Relaxed structures from a DFT study of the P vacancy at the In core of the 90° Shockley partial in InP (F-43m)

They can include metastable forms and reference structures, such as a clean host or a free molecule. Learned potentials proposed many of the starting structures, and made any amorphous part.

The defect in the dipole's cell (In288P287, charge +1), relaxed in r2SCAN:
575
Lattice="20.4103 -20.5032 0.021 22.9027 20.5032 -0.0398 0 0 16.707" pbc="T T T"
P 11.422 -10.678 0.028
P 21.14 -7.259 0
P 28.308 -7.259 -0.002
In 8.973 -6.452 0.049
In 30.709 -6.429 0.021
P 30.79 -3.862 0.008
P 37.707 -3.93 0
P 3.64 -0.399 0.017
P 36.886 2.933 -0.004
P 22.056 2.991 -0.015
In 17.338 3.881 -0.01
In 24.476 3.865 -0.016
P 17.422 6.427 0
P 24.591 6.421 -0.007
P 31.883 6.356 0.042
In 34.309 7.24 -0.003
In 19.816 7.276 -0.007
In 27.013 7.262 0
P 12.645 9.783 -0.018
P 19.841 9.829 0.002
P 27.05 9.826 -0.003
In 15.04 10.621 0.03
In 22.237 10.696 -0.008
In 29.47 10.669 0.012
P 29.444 13.239 -0.002
P 22.199 13.257 -0.013
In 17.398 14.024 -0.004
In 24.602 14.118 -0.01
P 24.492 16.677 -0.035
In 19.653 17.495 -0.029
P 8.902 -3.883 0.113
In 3.99 -2.934 0.052
In 31.866 3.775 0.115
P 15.012 13.171 0.086
In 14.444 0.56 0.158
In 33.194 -3.087 0.289
P 33.945 -0.616 0.904
In 11.91 0.569 1.434
P 36.019 -0.631 1.745
P 12.748 -3.719 1.929
P 27.076 -14.074 2.049
In 12.682 -6.302 2.03
P 30.054 -0.497 2.006
In 25.377 0.447 1.989
In 40.883 0.448 2.033
P 11.392 3.029 2.004
In 6.727 3.877 2.001
In 13.758 3.929 2.041
In 9.053 7.279 2.02
P 22.892 20.069 2.026
P 17.634 -17.509 2.091
In 20.044 -16.648 2.094
P 19.916 -14.094 2.093
In 15.033 -13.27 2.1
In 22.32 -13.236 2.089
P 15.039 -10.689 2.095
P 22.288 -10.679 2.086
P 29.447 -10.682 2.07
In 31.858 -9.902 2.083
In 10.221 -9.793 2.128
In 17.467 -9.824 2.094
In 24.685 -9.812 2.086
P 31.849 -7.363 2.09
P 17.52 -7.256 2.097
P 24.723 -7.258 2.084
P 10.25 -7.206 2.134
In 19.947 -6.402 2.089
In 27.124 -6.417 2.082
P 27.231 -3.859 2.074
P 5.22 -3.829 2.133
P 20.098 -3.841 2.093
In 36.524 -3.145 2.103
In 22.523 -2.964 2.077
In 29.629 -3.039 2.093
In 15.274 -2.925 2.053
P 7.218 -0.351 2.148
P 15.838 -0.427 2.085
P 22.932 -0.422 2.053
In 18.228 0.428 2.09
P 4.369 2.963 2.083
P 18.483 2.981 2.076
P 25.699 2.994 2.06
In 35.549 3.714 2.082
In 28.157 3.822 2.073
In 20.88 3.853 2.077
P 35.511 6.312 2.073
P 20.993 6.409 2.082
P 28.238 6.39 2.083
P 13.828 6.463 2.075
In 30.674 7.23 2.135
In 16.233 7.257 2.088
In 23.395 7.277 2.083
P 16.244 9.803 2.112
P 23.432 9.837 2.084
P 30.706 9.814 2.101
In 18.635 10.66 2.092
In 25.843 10.692 2.086
P 18.594 13.214 2.094
P 25.814 13.254 2.079
In 20.979 14.089 2.077
In 28.228 14.114 2.093
P 20.857 16.646 2.059
In 23.243 17.521 2.052
In 34.23 -6.543 2.22
In 7.611 -2.882 2.176
In 4.759 0.413 2.171
P 33.036 2.882 2.252
P 34.175 -4.004 2.41
In 32.358 0.413 2.651
P 12.28 -0.419 3.829
In 28.83 0.426 4.039
In 37.106 0.424 3.994
In 11.633 -2.884 4.088
P 26.44 -0.435 4.129
P 39.593 -0.436 4.055
P 14.903 2.974 4.114
P 7.853 3.112 4.118
In 39.295 3.836 4.132
In 10.243 3.944 4.104
P 10.249 6.483 4.11
In 19.651 17.526 4.135
P 21.222 -17.519 4.189
In 23.617 -16.654 4.188
P 16.28 -14.107 4.182
P 23.503 -14.102 4.179
In 25.899 -13.254 4.158
In 18.7 -13.247 4.179
P 11.428 -10.693 4.206
P 18.679 -10.686 4.177
P 25.855 -10.701 4.166
In 28.25 -9.869 4.162
In 13.839 -9.772 4.174
In 21.092 -9.827 4.174
P 21.142 -7.268 4.172
P 28.253 -7.328 4.17
P 13.865 -7.184 4.153
In 30.666 -6.593 4.184
In 16.316 -6.364 4.18
In 23.547 -6.396 4.169
In 9.024 -6.239 4.2
P 30.649 -4.069 4.165
P 37.716 -3.903 4.205
P 16.427 -3.799 4.182
P 23.688 -3.84 4.164
P 9.058 -3.629 4.201
In 3.93 -2.996 4.21
In 18.896 -2.964 4.173
In 26.094 -2.983 4.16
P 3.524 -0.458 4.21
P 19.326 -0.429 4.217
In 1.127 0.436 4.166
In 14.675 0.407 4.18
In 21.764 0.439 4.167
P 29.353 2.947 4.184
P 22.07 2.989 4.16
P 36.856 2.966 4.151
In 17.294 3.832 4.158
In 24.491 3.855 4.152
P 31.879 6.346 4.247
P 17.398 6.388 4.176
P 24.607 6.418 4.164
In 19.794 7.248 4.171
In 34.313 7.222 4.17
In 12.647 7.288 4.162
In 27.028 7.275 4.168
P 12.641 9.826 4.169
P 19.824 9.803 4.176
P 27.077 9.845 4.168
In 15.051 10.613 4.208
In 22.219 10.674 4.173
In 29.5 10.721 4.181
P 22.175 13.231 4.167
P 29.51 13.305 4.169
In 17.401 14.043 4.188
In 24.575 14.088 4.164
P 24.435 16.642 4.15
In 8.34 0.597 4.315
In 31.85 3.766 4.336
P 15.033 13.152 4.262
In 32.936 -3.126 4.489
P 32.262 -0.636 5.129
In 10.81 0.591 5.627
P 30.181 -0.63 5.949
P 36.151 -0.499 6.148
P 20.104 -3.844 6.25
In 29.591 -3.126 6.239
In 40.825 0.432 6.16
In 25.343 0.461 6.243
P 11.413 3.034 6.162
P 18.467 2.977 6.25
In 20.876 3.84 6.246
In 6.738 3.89 6.239
In 13.803 3.859 6.216
In 28.121 3.852 6.245
P 13.827 6.414 6.233
In 9.06 7.284 6.21
P 25.803 13.238 6.249
In 28.215 14.098 6.249
P 20.838 16.651 6.232
In 23.223 17.52 6.236
P 22.854 20.07 6.213
P 17.599 -17.52 6.268
In 20.014 -16.658 6.273
P 19.902 -14.101 6.272
P 27.078 -14.064 6.263
In 15.077 -13.227 6.272
In 22.309 -13.244 6.267
P 15.057 -10.658 6.259
P 22.278 -10.687 6.265
P 29.45 -10.675 6.254
In 31.856 -9.875 6.283
In 10.216 -9.774 6.284
In 17.484 -9.815 6.264
In 24.679 -9.827 6.251
P 17.533 -7.254 6.253
P 24.711 -7.273 6.258
P 31.852 -7.335 6.296
P 10.233 -7.183 6.279
In 19.957 -6.4 6.258
In 27.113 -6.447 6.261
In 12.672 -6.302 6.262
P 5.206 -3.852 6.276
P 27.196 -3.893 6.259
P 12.737 -3.717 6.264
In 22.527 -2.97 6.253
In 36.522 -3.049 6.28
In 7.609 -2.916 6.268
In 15.245 -2.912 6.293
P 6.987 -0.428 6.284
P 22.93 -0.429 6.257
In 4.619 0.429 6.32
In 18.096 0.434 6.299
P 4.369 2.983 6.262
P 25.679 3.005 6.252
In 35.646 3.835 6.284
P 20.991 6.4 6.256
P 28.228 6.412 6.264
P 35.563 6.395 6.259
In 16.223 7.245 6.267
In 23.396 7.264 6.251
In 30.661 7.258 6.31
P 16.24 9.794 6.295
P 23.431 9.825 6.257
P 30.701 9.833 6.275
In 18.633 10.646 6.265
In 25.841 10.677 6.256
P 18.596 13.198 6.267
In 20.974 14.092 6.252
In 34.244 -6.529 6.366
P 15.629 -0.373 6.401
P 33.224 2.935 6.435
P 34.204 -3.984 6.486
In 33.862 0.46 6.823
P 10.549 -0.44 8.005
In 29.125 0.436 8.191
In 37.387 0.401 8.189
In 25.89 -13.195 8.334
P 25.874 -10.647 8.342
In 28.279 -9.816 8.341
P 13.897 -7.229 8.326
In 16.34 -6.396 8.346
In 23.549 -6.392 8.346
P 16.484 -3.841 8.336
P 23.695 -3.831 8.343
In 18.93 -2.982 8.345
In 26.104 -2.957 8.339
In 11.272 -2.901 8.252
P 19.331 -0.445 8.346
P 26.634 -0.427 8.257
P 39.783 -0.448 8.312
In 21.743 0.444 8.329
P 7.92 2.988 8.307
P 22.057 2.991 8.341
P 29.388 2.977 8.312
P 14.983 3.105 8.328
In 39.302 3.85 8.336
In 10.277 3.908 8.255
In 17.362 3.901 8.343
In 24.477 3.865 8.34
P 24.592 6.42 8.348
P 10.248 6.451 8.29
In 34.309 7.242 8.348
In 12.651 7.256 8.318
In 19.826 7.282 8.347
P 12.65 9.796 8.335
In 22.235 10.693 8.345
P 29.442 13.241 8.344
P 22.187 13.25 8.342
In 24.588 14.104 8.336
P 24.458 16.66 8.324
In 19.655 17.498 8.334
P 21.214 -17.522 8.361
In 23.604 -16.648 8.361
P 16.285 -14.094 8.367
P 23.508 -14.091 8.355
In 18.705 -13.239 8.365
P 11.422 -10.676 8.374
P 18.678 -10.677 8.358
In 13.847 -9.802 8.354
In 21.092 -9.819 8.354
P 21.14 -7.258 8.352
P 28.308 -7.262 8.351
In 8.949 -6.373 8.365
In 30.709 -6.431 8.374
P 30.792 -3.864 8.362
P 37.709 -3.927 8.359
P 8.856 -3.814 8.367
In 3.961 -2.981 8.364
P 3.539 -0.445 8.449
In 1.114 0.43 8.373
In 8.171 0.422 8.366
P 36.887 2.931 8.355
P 17.434 6.443 8.354
P 31.883 6.356 8.396
In 27.014 7.262 8.355
P 19.84 9.833 8.357
P 27.051 9.824 8.351
In 15.045 10.629 8.383
In 29.471 10.676 8.365
P 15.014 13.178 8.441
In 17.401 14.028 8.353
In 14.531 0.595 8.542
In 31.867 3.775 8.468
In 33.196 -3.089 8.643
P 33.947 -0.616 9.259
In 12.023 0.622 9.775
P 36.018 -0.631 10.104
P 12.758 -3.713 10.274
In 25.378 0.448 10.342
P 11.406 3.056 10.348
P 27.077 -14.053 10.408
In 22.321 -13.236 10.446
P 15.04 -10.688 10.447
P 22.288 -10.679 10.439
P 29.45 -10.678 10.426
In 31.861 -9.898 10.438
In 17.468 -9.825 10.447
In 24.684 -9.807 10.43
P 31.851 -7.36 10.445
P 17.521 -7.257 10.448
P 24.723 -7.254 10.432
P 10.249 -7.193 10.437
In 19.948 -6.402 10.442
In 27.125 -6.416 10.434
In 12.687 -6.297 10.384
P 27.231 -3.858 10.426
P 20.099 -3.841 10.444
In 22.525 -2.964 10.429
In 29.629 -3.038 10.445
In 15.289 -2.934 10.404
P 30.053 -0.496 10.358
P 22.933 -0.422 10.408
In 40.908 0.449 10.427
P 4.379 2.983 10.421
P 18.487 2.983 10.434
P 25.7 2.996 10.416
In 35.55 3.715 10.438
In 28.157 3.823 10.427
In 6.736 3.906 10.361
In 20.884 3.855 10.435
In 13.773 3.954 10.389
P 35.511 6.313 10.425
P 20.996 6.412 10.438
P 28.239 6.392 10.438
P 13.836 6.483 10.427
In 9.059 7.285 10.374
In 16.243 7.268 10.442
In 23.397 7.28 10.438
P 23.435 9.841 10.437
In 18.641 10.668 10.447
In 25.845 10.696 10.437
P 25.815 13.259 10.429
In 20.986 14.096 10.435
In 28.228 14.119 10.431
P 20.867 16.654 10.422
In 23.254 17.53 10.42
P 17.641 -17.509 10.454
In 20.052 -16.651 10.462
P 19.918 -14.096 10.451
In 15.033 -13.269 10.455
In 10.22 -9.784 10.467
P 5.222 -3.822 10.464
In 36.526 -3.144 10.462
In 7.626 -2.916 10.466
P 15.856 -0.438 10.483
In 4.766 0.442 10.513
In 18.241 0.428 10.466
In 30.674 7.233 10.489
P 16.249 9.813 10.467
P 30.706 9.818 10.454
P 18.6 13.221 10.451
P 22.929 20.081 10.47
In 34.232 -6.541 10.576
P 7.224 -0.379 10.611
P 33.036 2.883 10.606
P 34.176 -4.003 10.766
In 32.358 0.414 11.003
P 12.186 -0.374 12.213
In 11.685 -2.874 12.439
P 39.589 -0.436 12.422
In 28.83 0.427 12.391
In 37.104 0.428 12.351
In 10.239 3.931 12.447
P 21.256 -17.519 12.549
P 16.281 -14.105 12.536
P 23.512 -14.1 12.534
In 18.702 -13.246 12.535
In 25.893 -13.221 12.504
P 11.426 -10.688 12.549
P 18.68 -10.686 12.53
P 25.853 -10.675 12.517
In 28.254 -9.863 12.517
In 13.839 -9.773 12.526
In 21.094 -9.827 12.527
P 21.143 -7.268 12.524
P 28.254 -7.322 12.524
P 13.866 -7.185 12.505
In 30.667 -6.59 12.538
In 16.32 -6.37 12.534
In 23.548 -6.397 12.52
In 9.049 -6.307 12.527
P 30.648 -4.067 12.519
P 16.435 -3.807 12.536
P 23.688 -3.841 12.516
P 9.105 -3.666 12.493
In 18.903 -2.966 12.528
In 26.094 -2.982 12.512
In 3.987 -2.922 12.536
P 26.441 -0.435 12.481
In 14.63 0.415 12.54
In 21.776 0.44 12.527
P 29.354 2.947 12.538
P 14.895 2.977 12.465
P 22.072 2.991 12.518
P 36.859 2.97 12.507
P 7.834 3.111 12.486
In 17.293 3.833 12.512
In 39.3 3.839 12.49
In 24.493 3.858 12.508
P 17.399 6.391 12.531
P 24.609 6.422 12.519
P 10.245 6.471 12.465
In 34.312 7.226 12.52
In 12.644 7.283 12.515
In 19.797 7.254 12.525
In 27.029 7.279 12.523
P 12.64 9.823 12.525
P 19.834 9.812 12.531
P 27.078 9.852 12.522
In 22.229 10.69 12.526
In 29.501 10.721 12.535
P 22.198 13.251 12.522
P 29.513 13.313 12.517
In 17.402 14.043 12.544
In 24.599 14.121 12.513
P 24.494 16.682 12.511
In 19.655 17.528 12.496
In 23.651 -16.653 12.553
P 37.72 -3.903 12.562
P 19.341 -0.432 12.585
In 1.276 0.446 12.583
P 31.879 6.347 12.6
In 15.051 10.611 12.563
P 15.035 13.151 12.618
P 3.749 -0.375 12.702
In 8.309 0.601 12.743
In 31.85 3.767 12.689
In 32.934 -3.124 12.844
P 32.258 -0.634 13.482
In 10.817 0.568 14.132
P 30.177 -0.63 14.302
P 36.136 -0.502 14.493
In 40.849 0.44 14.506
P 11.39 3.028 14.521
P 17.616 -17.513 14.62
In 20.036 -16.657 14.626
P 19.908 -14.1 14.625
P 27.083 -13.997 14.61
In 15.076 -13.225 14.624
In 22.315 -13.244 14.622
P 15.056 -10.657 14.611
P 22.279 -10.686 14.619
P 29.458 -10.664 14.608
In 31.862 -9.869 14.639
In 10.223 -9.79 14.638
In 17.484 -9.816 14.617
In 24.676 -9.819 14.608
P 17.534 -7.256 14.609
P 24.709 -7.267 14.613
P 10.24 -7.197 14.636
In 19.959 -6.402 14.612
In 27.113 -6.445 14.615
In 12.681 -6.31 14.618
P 27.195 -3.891 14.613
P 5.268 -3.767 14.637
P 20.107 -3.847 14.606
P 12.75 -3.718 14.619
In 7.774 -3.347 14.632
In 29.589 -3.124 14.592
In 22.53 -2.973 14.608
In 36.519 -3.049 14.632
In 15.262 -2.915 14.647
P 22.94 -0.433 14.613
In 25.35 0.461 14.598
P 4.409 2.979 14.621
P 18.462 2.978 14.605
P 25.681 3.006 14.606
In 13.796 3.85 14.571
In 20.873 3.845 14.601
In 35.644 3.839 14.636
In 28.123 3.852 14.599
In 6.732 3.982 14.604
P 13.817 6.404 14.588
P 20.994 6.407 14.61
P 28.229 6.413 14.618
P 35.56 6.4 14.611
In 16.216 7.239 14.621
In 9.076 7.297 14.568
In 23.4 7.277 14.605
P 16.24 9.789 14.649
P 23.444 9.843 14.611
P 30.703 9.833 14.628
In 18.634 10.646 14.619
In 25.857 10.702 14.609
P 18.604 13.199 14.621
P 25.831 13.276 14.603
In 20.983 14.098 14.605
In 28.248 14.125 14.606
P 20.86 16.658 14.585
In 23.247 17.534 14.589
P 22.887 20.08 14.558
P 31.853 -7.331 14.651
In 34.245 -6.527 14.72
P 15.613 -0.374 14.746
In 18.088 0.434 14.651
In 30.662 7.257 14.664
P 34.201 -3.984 14.839
In 5.124 0.472 14.787
P 33.222 2.938 14.788
In 33.853 0.462 15.176
P 10.332 -0.487 16.398
In 7.816 0.361 16.423
In 29.126 0.435 16.546
In 37.376 0.402 16.526
In 11.294 -2.901 16.606
P 39.767 -0.452 16.634
P 26.637 -0.428 16.613
P 7.89 2.963 16.622
In 10.252 3.876 16.624
P 10.238 6.426 16.647
P 21.237 -17.515 16.713
In 23.634 -16.652 16.714
P 16.284 -14.092 16.717
P 23.514 -14.093 16.71
In 18.704 -13.237 16.715
In 25.888 -13.18 16.698
P 18.678 -10.676 16.711
P 25.873 -10.635 16.7
In 13.847 -9.806 16.708
In 21.093 -9.819 16.708
In 28.28 -9.812 16.695
P 13.899 -7.233 16.682
In 16.341 -6.396 16.701
In 23.549 -6.393 16.704
P 16.484 -3.841 16.697
P 23.696 -3.832 16.7
In 18.931 -2.984 16.7
In 26.104 -2.957 16.695
P 19.334 -0.447 16.69
In 1.186 0.441 16.688
In 21.745 0.443 16.678
P 29.388 2.977 16.666
P 14.954 3.07 16.683
In 39.301 3.852 16.681
In 12.64 7.239 16.677
